tin zinc telluride SnZn3Te4 (P4/mmm); rev-vdW-DF2 (remark: doubtful); DOS near E_F (about ±0.2 eV): 0.346 states/eV per atom
Cu3AsSe4 (I-42m), -1.5% uniaxial strain along [001]; PBEsol; DOS near E_F (about ±0.2 eV): 0.323 states/eV per atom; total energy per atom referenced to zero strain: 0.593 meV atom⁻¹; σ_uniaxial (tensile > 0): -0.596 GPa